Formula, Space group, Theory, Mixing energy relative to MgO and ZnO in the Fm3̄m structure [meV/atom]
cubic MgZn₃O₄ (magnesium zinc oxide), "Pm3̄m, #221", PET-OMat-S (machine-learned potential), -5.502